| crystal | symmetry | system | method | remark | result | measured |
|---|---|---|---|---|---|---|
| copper aluminum disulfide | Pmc21 | - | r²SCAN | - | energy of formation -0.96 eV/atom | - |
| dihafnium sulfide | P63/mmc | - | rev-vdW-DF2 | - | density 11.39 g/cm³; energy above competing phases 78 meV/atom; states at Fermi level 0.80 per eV per atom | density = 11 g/cm³ (x-ray) |
| CsGe8H | P21/m | - | HSE06 with independent particles, at long wavelengths | - | long-wave birefringence by independent particles on HSE06's bands 0.201; long-wave refractive index by independent particles on HSE06's bands 3.48 | - |
| 4H-Si | P63/mmc | - | r²SCAN | - | bulk modulus 97 GPa | Si (Fd-3m): bulk modulus = 98 GPa (isothermal) |
| WOI4 | I4/m | - | HSE | without spin-orbit coupling | calculated band gap 0.14 eV | - |
| AgScO2 | Pna21 | - | r²SCAN | - | volume 15.3 Å³/atom | - |
| HfZrWC3 | P3m1 | - | GGA-PBEsol | - | density 11.70 g/cm³; states at Fermi level 0.26 per eV per atom | - |
| nitrogen trifluoride | P-3 | - | r2SCAN+rVV10 | - | energy of formation -0.57 eV/atom | - |
| Pt4Zn3Ga | Pmmm | (011) surface | r2SCAN+rVV10 | - | work function 5.09 eV | - |
| ordered LiZnIn0.5Ga0.5P2 | Pmm2 | - | r²SCAN | - | net moment 0.00 μB/atom | - |
| RbRaYWO6 | F-43m | temperature: 300 | Boltzmann equation in PET-MAD, on a structure that the potential relaxed and DFT didn't | - | share of the lattice thermal conductivity that is tunnelling between modes at 300 K by the Boltzmann equation in a learned potential 7.30 %; share of the heat-carrying phonons' scattering that is by four-phonon collisions at 300 K by the Boltzmann equation in a learned potential 6.7 %; free path beyond which half of the heat is carried at 300 K by the Boltzmann equation in a learned potential 12.7 nm; lattice thermal conductivity along a at 300 K by the Boltzmann equation in a learned potential 2.98 W/(m K); lattice thermal conductivity along b at 300 K by the Boltzmann equation in a learned potential 2.98 W/(m K); lattice thermal conductivity along c at 300 K by the Boltzmann equation in a learned potential 2.98 W/(m K) | - |
| ZnGeAsP | Cc | - | r2SCANh | - | net moment 0.00 μB/atom | - |
| CuBe2GaTe4 | I-4 | - | r2SCAN+rVV10 | - | energy of formation -0.38 eV/atom | - |
| Mg4NiO5 | P-3m1 | - | r2SCAN+U | - | calculated least direct gap 3.66 eV | - |
| LaBe2C2 | P4/mbm | - | r²SCAN | - | density 4.58 g/cm³; cohesive energy 5.43 eV/atom; states at Fermi level 0.467 per eV per atom | - |
| cubic Hf3N4 | I-43d | - | r²SCAN | - | net moment 0.00 μB/atom | - |